{"formula": "half-Heusler titanium nickel stannide", "sg": "F-43m, cubic", "xc": "r²SCAN", "lattice thermal conductivity along the most conductive direction at 300 K (BTE, r2SCAN) [W/mK]": 17.70, "average lattice thermal conductivity κ_L at 300 K without isotope scattering (Boltzmann transport equation, r2SCAN) [W/mK]": 18.71, "four-phonon (4ph) share of scattering among the phonons responsible for heat transport at 300 K from the Peierls–Boltzmann equation in r2SCAN [%]": 3.2, "Λ at κ_cum/κ_L = 0.5 (r2SCAN phonon BTE, 300 K) [nm]": 102.9, "κ_L along a at 300 K (BTE, r2SCAN) [W/mK]": 17.70, "κ_ph(300 K) parallel to b from the Peierls–Boltzmann equation at the r²SCAN level [W/mK]": 17.70, "experiment": "thermal conductivity 9 W/(m K) (half-Heusler, 298 K, total, approximate)"}